Computed values

Q: What does a mean-field microkinetic model on rev-vdW-DF2 (worse than guessing on published processes) give for thermal ALD of NiAl on Al/Ni-terminated NiAl(110) from Ni(tmeda)Cl2, then Al(CH3CH(CH2)CH3)3 (doses: 10 Pa for 2 s then 100 Pa for 10 s, with 5 s purges, tmeda: tetramethylethylenediamine) (remark: this model missed its lab check; the model has no sink for the precursor's carbon, so any that stays limits growth; no growth of NiAl, with solid AlN favoured; that may be false, as this functional puts deposition too far uphill; the co-reactant alone keeps depositing its own metal; not yet steady)?
A: The net Al growth per cycle (300 °C) is 0.0060 atoms/nm² and the net Ni growth per cycle (300 °C) is 0.00 atoms/nm².